{"formula": "the gas-phase dissociative electron attachment e⁻ + NbF4(OtBu) → NbF3(OtBu)⁻ + F", "xc": "ωB97M-V//ωB97X-D3(BJ)", "remark": "not checked against measurements", "thermodynamic energy threshold E_thr at 0 K [eV]": 4.11}
{"formula": "V_O with 2 N substituting for 2 adjacent O, near the amorphous HfO₂/amorphous SiO₂ interface", "case": "0.3 angstroms inside the HfO₂ (amorphous) from interface 1", "xc": "hybrid DFT (HSE06)", "remark": "one site in one model; this method missed its lab check", "isotropic hyperfine coupling constant A_iso of the 29Si nucleus with the most spin density, charge state -1 [MHz]": -422.2}
{"formula": "Mo((CH₃)₃CN)2(N(CH₃)₂)2* → Mo((CH₃)₃CN)2(N(CH₃)₂)* + N(CH₃)₂* on Mo(321) at an B precoverage of 16.2 nm⁻²", "case": "periodic surface cell of 1.67 square nanometres", "xc": "harmonic transition-state theory on rev-vdW-DF2", "remark": "this method missed its lab check on clean surfaces' barriers; may be too fast, as any rise to the separated fragments isn't counted", "log10 of the reaction probability per gas-surface collision at 300 °C": 0.0}
{"formula": "GeSe₂ (amorphous)", "case": "reaction Se-Se + HCl → Se-Cl + H-Se of one molecule with one Se-Se bond, at a representative 2.35 Å bond whose attacked Se binds 1 Se and 1 Ge and whose leaving Se binds 1 Se and 1 Ge at 96° to the bond", "xc": "r2SCAN on r2SCAN+rVV10 geometries", "remark": "the same calculation in r2SCAN+rVV10 missed its lab check on reaction energies; a learned potential made the glass; the attacked bond doesn't fully break", "energy of reaction from the separated gas molecule and glass, negative when energetically favored [eV]": 0.70}
{"formula": "Cr(C₃H₄N₂)₂(H₂O)₄³⁺ (aq)", "case": "octahedral, quartet, ligand bound by 2 ring N, protonated at ring N ×2; ligand, in any protonation state: imidazole", "xc": "ωB97M-V/SMD//B3LYP-D4 with no outer waters", "IAO charge on Cr [e]": 1.53, "mean intrinsic atomic orbital charge per imidazole ligand [e]": 0.32, "IAO charge per coordinated H2O (avg.) [e]": 0.21, "q_IAO(most positive H) [e]": 0.453, "Cr spin population": 2.98}
{"formula": "boron arsenide (BAs)", "sg": "F4̄3m, #216", "case": "sheared along [001] on (110), cell otherwise free to relax", "xc": "DFT (r2SCAN)", "length of the most stretched B–As bond at 0% shear strain [Å]": 2.072, "length of the most stretched B–As bond at 1.4% shear strain [Å]": 2.082, "length of the most stretched B–As bond at 3.5% shear strain [Å]": 2.097, "length of the most stretched B–As bond at 7% shear strain [Å]": 2.126, "length of the most stretched B–As bond at 10.5% shear strain [Å]": 2.160, "length of the most stretched B–As bond at 14% shear strain [Å]": 2.199}
{"formula": "SiO₂(101) (α-cristobalite, 4.9 single silanols/nm²)", "case": "loss peak (mostly the Si-O stretch of O bonded to Hf and Si) in the infrared difference spectrum (after less before, reacting groups only, field normal to the surface, 20 cm-1 line width) of the step O-Hf(NEtMe)(OH)2* + H2O → O-Hf(OH)3* + HNEtMe (earlier: Hf(NEtMe)4 binds at O-H and loses NEtMe as HNEtMe, then H2O replaces the grafted group's NEtMe with OH, releasing HNEtMe (twice)), slab model with a cell area of 1.6 nm²", "xc": "r2SCAN+rVV10", "remark": "such values missed their lab check in r2SCAN+rVV10; the product may have lower forms", "harmonic frequency ω [cm⁻¹]": 1063}
{"formula": "hafnium diffusion along the CSL heterointerface of Ru(0001) and Ti-terminated TiN(111)", "case": "16:13 coincidence cell, rotation angle 13.9°, TiN strained by 0.3% and 0.3%", "xc": "RPBE", "remark": "the same calculation in r2SCAN missed its lab check; an idealized interface", "substitutional hafnium energy relative to the most stable hafnium state there [eV]": 0.00, "energy of substitutional Hf paired with an Ru-site vacancy, relative to the lowest-energy Hf state there [eV]": 1.28}
{"formula": "Si2N2O", "case": "recoiling N atom, sinoite structure, axes c < b < a, bonded to 3 Si, 200-atom cell at 0 K, kicked about 3° off the line of one of its bonds, away from that neighbour, 60° from pointing at a bonded neighbour, 14° from the c axis, on a line that passes 1.1 Å from the N atom 2.5 Å ahead", "xc": "r2SCAN molecular dynamics", "remark": "not checked against measurements", "stored energy of the relaxed damage for a recoil energy of 15.7 eV [eV]": 8.76, "stored energy of the relaxed damage for a recoil energy of 17.2 eV [eV]": 8.76}
{"formula": "otherwise chlorine-covered germanium (001)-(2×1) surface", "case": "reaction Br* + H* → HBr(g) (recombinative desorption) at the two atoms of one dimer (Ge-Br and Sn-H), 2.56 nm² simulation cell", "xc": "HSE06-D3(BJ)//r2SCAN+rVV10", "remark": "not checked against measurements", "reaction energy including product desorption [eV]": 1.72, "E_rxn, adsorbed final state, no desorption [eV]": 1.07, "desorption energy of the gaseous product [eV]": 0.65}
{"formula": "SiH₃SiH₂–H bond-breaking step Si₂H₆* → SiH₃SiH₂* + H* on Si-terminated NiSi₂(111) with 1.7 PF₃ nm⁻² preadsorbed", "case": "periodic surface cell of 1.15 square nanometres", "xc": "harmonic transition-state theory on r2SCAN+rVV10//rev-vdW-DF2", "remark": "the same calculation in rev-vdW-DF2 missed its lab check on clean surfaces' barriers; an adsorbed state may be short-lived", "log10 of the reverse rate constant in s⁻¹ at 300 °C, per site at unit coverages": -0.9}
{"formula": "gallium(III) nitride (GaN)", "case": "S_N–V_N pair, charge +1, C1 symmetry, local vibrational mode: the highest of 3, in a phonon gap", "xc": "DFT (r2SCAN)", "remark": "its lab check passed, but had no case like this", "harmonic frequency ω [cm⁻¹]": 399, "ω_harm (³²S → ³⁴S at the defect S atom) [cm⁻¹]": 390}